Calculated properties

At the GGA-PBEsol level, In at the Hg position (In_Hg) in HgAg2SiS4 (I-42m) (1 of 4 replaced) (remark: doubtful) shows a total spin moment per cell of 0.458 μ_B and a largest on-site spin moment of 0.099 μ_B.
According to HSE06, Sb at the Bi position (Sb_Bi) in BiSn2Au6 (C2/c) (1 of 4 replaced) has a density of states within about 0.4 eV of the Fermi energy of 0.315 states/eV per atom.
According to r²SCAN, Hg3BeS4 (I-42m) has a hole effective mass (harmonic mean over directions) of 0.239 m0.
According to HSE06, AlGa4Ni5 (P4/mmm) has a calculated bandgap of 0.00 eV.
At the GGA-PBEsol level, Sc4Si2N (I4/mmm) shows a mean atomic volume of 17.6 A^3/atom.
At the AM05 level, Zn3STeSe (Cc) (remark: doubtful: it includes the strain energy of another functional's geometry) shows a heat of formation of -0.58 eV per atom.
At the OFR2 level, HfSb3 (Cmcm) shows a density of states within about 0.4 eV of the Fermi energy of 0.393 states/eV per atom.
At the PET-MAD-S 1.6+D3(BJ) (machine-learned potential) level, In3GaSe2S2 (Cm) shows a heat of formation of -0.67 eV per atom.